Calculated properties

Compound; Space group; Method; Theoretical E_g^dir [eV]
BaBO3; P1; DD-PBE0+SOC; 7.612